Q: What does rev-vdW-DF2 give for an ordered monolayer of the phosphonic acid C6H7O3P (R-PO(OH)2 → RPO3H* + ½ H2, R = phenyl) on unfunctionalized NiAl(110) (2-molecule cell, 4.33 molecules/nm²) (remark: this kind of calculation missed its lab check)?
A: The monolayer thickness (from the uncoated surface's top atom to the molecules', not counting H) is 6.8 Å.